Calculated properties

Within LAK on r2SCAN geometries, an O atom (neighbours Ga at 1.82 Å (which has 3 O), Ga at 1.88 Å (4 O), Ga at 2.19 Å (5 O); 2.92 Å from the defect) at an O vacancy (charge +1; the missing O was bonded to 3 Ga; nearest metals Ga at 1.6 Å, Ga at 1.8 Å, Ga at 2.1 Å, In at 3.1 Å and Ga at 3.6 Å) in amorphous indium gallium oxide with an atomic In:Ga ratio of 1:2 (remark: a learned potential made the glass; it may ionize in a larger cell; this form is never the stable one in HSE06) is found to have a s-projected atomic spin population (PAW sphere) of 0.006 electrons and a p spin population ρ$_{p}$ inside the atom's PAW sphere of 0.052 electrons.